Task: estimate the r2SCAN+rVV10 result for the (0 0 1) face of avogadrite (potassium tetrafluoroborate) in #62 (10.5 Å thick film).
Answer: computed minimum direct band gap 8.756 eV

Q: What does HSE06 give for the (110) surface of SrScCuTe3 in Cmcm (8.0 Å film)?
A: The CBM depth below vacuum is 3.2 eV.

Task: estimate the PBE0-1/3 result for Li2SiTeSe2 in #36.
Answer: computed band gap 4.0 eV

Q: What does rVV10 give for a sheet of Hf4S7Se in Cm (2 layers)?
A: The CBM depth below vacuum is 5.2 eV.

Q: What does PET-MAD-S 1.6+D3(BJ) (machine-learned potential) give for Be2SrP2 in #139?
A: The atomic volume is 17 Å³/atom.

Task: estimate the r²SCAN result for the neutral point defect Pt_Pd in PdPt4FeP in #123 (28-atom simulation cell) (remark: not the ground state).
Answer: average outward displacement of the defect's nearest neighbors 0.000 angstrom and maximum host-atom displacement 0.021 angstrom

Q: What does HSE06 give for a vanadium-on-aluminum substitution in B2 nickel monoaluminide (1/16 substitution)?
A: The DOS within ~0.4 eV of EF is 0.305 states/eV per atom, the spin polarization near EF is -1.78 %, the total spin magnetic moment of the cell is 2.595 Bohr magnetons and the largest atomic spin magnetic moment is 1.709 Bohr magnetons.

Task: estimate the r²SCAN result for the point defect Hf_Ir in Al3Ir in #194 (doped with 25% hafnium).
Answer: DOS within ~0.4 eV of EF 0.295 states/eV per atom

Task: estimate the SG4 result for SnGe5Se3Te3 in #8.
Answer: computed largest gap near EF 0.252 eV and computed occupied-unoccupied gap 0.252 eV

Q: What does PBEsol give for Li substituting for Hg (site 2 of 2) in SnHg3Se4 in I-42m (1 in 12)?
A: The energy of substitution is -1.8 eV.

Q: What does r2SCAN+rVV10 give for SnSbTe3 in #11?
A: The average interlayer distance d is 10.42 angstrom.

Q: What does HSE06 give for VRhNiZn in P4mm?
A: The computed band gap is 0.0 eV.

Q: What does optB86b-vdW give for AuNiPd2 in #123?
A: The total magnetic moment per atom is 0.3 Bohr magnetons per atom.

Task: estimate the PBEsol result for Zn substituting for Fe in SrAcFeO4 in I4mm (1 in 5).
Answer: DOS within ~0.4 eV of EF 0.287 states/eV per atom, spin polarization near EF -27.99 %, total spin magnetic moment of the cell 14.47 Bohr magnetons and largest atomic spin magnetic moment 2.857 Bohr magnetons

Task: estimate the LDA result for a (1 0 0)-oriented Al2AgCo surface in #119 (5.5 Å thick film).
Answer: computed band gap 0.0 eV

Task: estimate the BEEF-vdW result for Ge substituting for W in 2H-WSe2 in P63/mmc (1 in 18).
Answer: total spin magnetic moment of the cell 1.991 Bohr magnetons and largest atomic spin magnetic moment 0.207 Bohr magnetons

Q: What does PBEsol give for a (0 1 0)-oriented Ge3Si surface in #25 (19.5 Å layer with hydrogen surface passivation)?
A: The CBM depth below vacuum is 3.9 eV.

Q: What does r2SCAN+D3(BJ) give for Y2GeCl2 in #164?
A: The atomic volume is 26 Å³/atom.

Q: What does BLYP give for the (1 0 0) face of magnesium silicide (Mg2Si) in #129 (4.1 Å thick film) (remark: doubtful: it includes the strain energy of another functional's geometry)?
A: The surface formation energy is 0.5 J/m^2.

Q: What does r2SCAN+SOC give for Zr3Mg in #59?
A: The DOS within ~0.2 eV of EF is 0.906 states/eV per atom.

Task: estimate the HSE06 result for Cd8S7Se in #156.
Answer: computed largest gap near EF 1.789 eV and computed occupied-unoccupied gap 1.789 eV

Q: What does HSE06 give for P substituting for Se in YTlSSe in P63mc (1 in 8) (remark: doubtful)?
A: The total spin magnetic moment of the cell is 0.500 Bohr magnetons and the largest atomic spin magnetic moment is 0.146 Bohr magnetons.

Q: What does r²SCAN give for the neutral point defect H_i in CuRh9Ti2 in #123 (48-atom simulation cell)?
A: The DOS within ~0.4 eV of EF is 0.846 states/eV per atom.

Task: estimate the r²SCAN result for the neutral point defect Se_i in SnLa6P2Se3 in #2 (36-atom simulation cell).
Answer: DOS within ~0.4 eV of EF 0.356 states/eV per atom